DFT results

Bi3InSeSTe4, sheet | PBE+D3 (remark: doubtful) | ionization potential (IP): 5.28 eV
CrGeTe3, 2D sheet | PBEsol | ionization potential (IP): 4.87 eV
SnO, sheet, +2% uniaxial strain along a shortest lattice vector | PBEsol | ionization potential (IP): 5.48 eV
Bi2GeTe4, 2D sheet | PBE | ionization potential (IP): 5.21 eV
PtSSe, 2D sheet, -1% biaxial strain in its plane | LDA+SOC (remark: doubtful) | ionization potential (IP): 6.36 eV
gallium monosulfide (GaS), 2D sheet, +1.2% biaxial strain in its plane | PBE0 | ionization potential (IP): 7.13 eV
Bi4O3Se3, sheet | PBE0@PBE | ionization potential (IP): 6.49 eV
Ga2TeSe, sheet, +0.5% biaxial strain in its plane | HSE06 (remark: doubtful) | ionization potential (IP): 6.12 eV
HgCdCl4, sheet | PBE | ionization potential (IP): 7.60 eV
ordered MoS1.5Se0.5, 2D sheet, -1% biaxial strain in its plane | PBEsol (remark: doubtful) | ionization potential (IP): 5.52 eV
antimony(III) sulfide (Sb2S3), 2D sheet | PBEsol | ionization potential (IP): 5.82 eV
silicon monophosphide (SiP), 2D sheet, on the lattice of GeP | rev-vdW-DF2 | ionization potential (IP): 5.93 eV
GeSSe, 2D sheet, on the lattice of SnSSe | TPSS | ionization potential (IP): 6.30 eV
ordered GeS0.5Se0.5, 2D sheet | AM05 | ionization potential (IP): 4.71 eV
GaInSb2Te6, sheet | PBE (remark: doubtful) | ionization potential (IP): 4.66 eV
PbS2Se2Sn3, 2D sheet, +3% biaxial strain in its plane | PBEsol (remark: doubtful) | ionization potential (IP): 4.52 eV